Formula	Symmetry	Method	Remark	Volume [Å³/atom]
AsMg₂O₆Sb	Cmcm, No. 63	PBEsol	-	13.0
ordered CuS₀.₅Te₀.₅	R3m, No. 160	LDA	-	19.5
BaSr3SbBr5	Imm2	r2SCAN	-	37.7
BaCoO₆Si	P312, No. 149	HSE12s	not the ground state	12.7
Co₆GaPb₄Zn	P6/mmm, No. 191	GAM	doubtful	19.0
ScSrTe₄Y	P2/m, No. 10	PBEsol	-	34.6
ordered ZnSe₀.₂₅Te₀.₇₅	R3̄m, No. 166	PBEsol	-	21.5
NO₂SbSr	Ima2, No. 46	HSE06	-	13.0
CLaMgTi₂	P4/mmm, No. 123	PET-OMat-S (machine-learned potential)	-	19.7
Cu3In	I4/mmm	MACE-MPA-0 (machine-learned potential)	-	14.4
Mg₄RbSb₃	P4/mmm, No. 123	LC-ωPBE+SOC	-	30.6
CdCsLiS₂	I4̄m2, No. 119	HSE06	-	26.2
CaCu₂SiTe₄	I4̄2m, No. 121	r2SCAN+D3(BJ)-ATM	-	29.0
Co₂Fe₃	C2/m, No. 12	PBEsol	-	11.0
HgKSb	P6₃/mmc, No. 194	r2SCAN	-	34.7
ordered Mg₀.₅Cd₀.₅S	I4₁/amd, No. 141	MACE-MPA-0 (machine-learned potential)	-	19.5